monoclinic ordered Hf0.5Zr0.5S1.5Se0.5 (No. 6); PET-MAD-S 1.6+D3(BJ) (machine-learned potential); formation energy: -1.81 eV per atom